Simulation summary

According to LAK on r2SCAN geometries, an In atom (bonded to 5 O and 1 H; to 5 O without the defect; 2.32 Å from the defect) at an O vacancy holding one H (charge -1; as H on metal; the missing O was bonded to 4 In; nearest metals In at 1.7 Å, In at 2.3 Å, In at 2.4 Å, In at 2.7 Å and In at 3.2 Å) in amorphous In-Ga oxide (In:Ga = 3:1) (remark: such values missed their lab check, which had only other elements; a learned potential made the glass; it may ionize in a larger cell; metals trap two of the electrons, and in HSE06 such forms are almost never as stable as charge +1; the sign means little, as η is near 1) has a ¹¹⁵In C_Q of -161 MHz.
At the HSE06 level, the Zn–Ga complex (Zn_Ga–Ga_As) in ZB gallium monoarsenide (charge 0, spin 1/2, about Cs symmetry, nucleus: As with 4 Ga at 2.45 to 2.46 Å, 8.03 Å from the atom with the most spin, mean of 2 alike) (remark: probably depends on the cell's size; the isotropic part lacks core polarization; in a test radical the isotropic part was over 25% off the all-electron value) shows a principal HFCC A(⁷⁵As), smallest in magnitude of -0.32 MHz, an intermediate-magnitude principal value of the ⁷⁵As hyperfine tensor of -0.72 MHz and a largest-magnitude principal value of the ⁷⁵As hyperfine tensor of 24.7 MHz.